When interstitial Li at the In core of the 90° Shockley partial in InP in F-43m (Burgers vector 1/6⟨112⟩, line along ⟨110⟩, glide plane (111), core structure: glide set, with the double-period reconstruction, one defect per 16.7 Å of line) is calculated with r²SCAN, the distance from Li to its nearest atom (in the bulk, charge +1) is 2.54 Å and the Löwdin charge of Li (in the bulk, charge +1) is 0.75 e.